formula  symmetry  theory  average of the 2 shortest interatomic distances from the Na site [Å]
sodium chromite  C2/m  PBEsol  2.328